Q: What does r²SCAN give for FeGe3 in P-1?
A: The net moment is 0.00 μB/atom.

Q: What does r²SCAN give for CuAlBPN₄ in I4̄?
A: The shear modulus is 162 GPa and the Young's modulus is 405 GPa.

Task: estimate the r²SCAN result for Hg₂ZnO₃ in Cmc2₁.
Answer: shear modulus 9 GPa and Young's modulus 26 GPa

Task: estimate the r²SCAN result for baddeleyite-type tantalum oxide nitride.
Answer: density 10.94 g/cm³, energy above competing phases -55 meV/atom and cohesive energy 7.34 eV/atom